Calculated properties

Crystal & Space group & Functional & Remark & E_mix (ref. InSe and AlSe, both C2/m) [meV atom⁻¹] \\
\hline
AlInSe2 & No. 1 & rVV10 & doubtful: the cell and its end members may not have kept one structure & -8.858 \\